First-principles data

Compound, Space group, Functional, V/N [Å³/atom]
tetragonal NiCoCaSi2, I-4m2, r²SCAN, 15.1